Simulation summary

GW (G0W0 from r2SCAN) gives ZnTaO$_3$F (space group #2) a calculated band gap of 6.80 eV.
HSE06 hybrid DFT predicts that Sr$_3$UZr$_2$N$_6$ (space group #12) has a calculated band gap of 0.00 eV.
HSE06 hybrid DFT gives Tl2AgMnBr6 (space group C2/m) a calculated band gap of 0.00 eV.
HSE06 hybrid DFT predicts that Y3N2 (space group R-3m) has a calculated band gap of 0.00 eV.
HSE06 hybrid DFT gives NaAgMnBr$_4$ (space group #74) a calculated band gap of 3.56 eV.
HSE06 hybrid DFT gives C$_8$H$_{20}$AuClN$_4$O$_2$ (space group #15) a calculated band gap of 4.84 eV.
HSE06 hybrid DFT predicts that ZnAlCrS$_4$ (space group #74) has a calculated band gap of 2.61 eV.
HSE06 hybrid DFT predicts that CsPSeS$_2$ (space group #71) has a calculated band gap of 2.48 eV.
HSE06 hybrid DFT predicts that K$_3$Tl$_2$CaO$_6$ (space group #12) has a calculated band gap of 0.57 eV.
HSE06 hybrid DFT gives Li$_2$BaAsH (space group #63) a calculated band gap of 1.73 eV.
HSE06 hybrid DFT gives Cs$_2$KIrO$_6$ (space group #225) a calculated band gap of 1.54 eV.
HSE06 hybrid DFT predicts that RbCoF$_4$ (space group #2) has a calculated band gap of 4.14 eV.
HSE06 hybrid DFT gives La2HfO5 (space group Pnma) a calculated band gap of 5.29 eV.
HSE06 hybrid DFT predicts that Rb3Gd(BO3)2 (space group P-3m1) has a calculated band gap of 4.36 eV.
HSE06 hybrid DFT gives NiPd$_4$Pt (space group #10) a calculated band gap of 0.00 eV.
HSE06 hybrid DFT predicts that Rb3K3PbBr8 (space group R-3m) has a calculated band gap of 4.78 eV.
r2SCAN meta-GGA predicts that ZnTeO3 (space group Pnma) has a calculated band gap of 3.43 eV.
r2SCAN meta-GGA gives Ca$_2$AgGa$_4$Al$_3$ (space group #115) a calculated band gap of 0.00 eV.
HSE06 hybrid DFT predicts that iridium diselenide (IrSe$_2$) (space group #62) has a calculated band gap of 0.68 eV. In experiments on IrSe2 (Pnma), the optical gap is 1.0 eV (orthorhombic, polycrystal, p-type, approximate value).
r2SCAN+rVV10 gives C$_8$H$_{21}$NO$_4$S (space group #2) a calculated band gap of 6.47 eV.
HSE06 hybrid DFT predicts that RbCdCrBr$_6$ (space group #149) has a calculated band gap of 3.19 eV.
HSE06 hybrid DFT predicts that C$_2$H$_8$CaN$_8$O$_6$ (space group #15) has a calculated band gap of 4.57 eV.
r2SCAN meta-GGA gives Zr$_4$InN (space group #10) a calculated band gap of 0.00 eV.
HSE06 hybrid DFT predicts that CsEu$_2$Cl$_5$ (space group #140) has a calculated band gap of 3.27 eV.